Computed values

crystal; symmetry; case; method; remark; result
LuY4In3; P-31m; -; r2SCAN; the magnetic order is undecided; "largest site-resolved magnetic moment 0.07 μ_B; magnetisation μ_0M 0.04 T; absolute value of the spin polarization at E_F 29 %; E(lowest non-FM order) − E(FM) 2 meV per magnetic atom"
BiOAt; P4/nmm; -; HSE06; -; theoretical smallest direct band-gap energy E_g,dir 2.00 eV
tungsten(VI) oxytetrabromide; I4; start: r²SCAN; GW (G₀W₀@r²SCAN); -; theoretical bandgap 2.20 eV
magnesium ditantalate; P42/mnm; -; r2SCAN; -; "density ρ 7.81 g/cm^3; crystal binding energy relative to isolated atoms 6.99 eV/atom"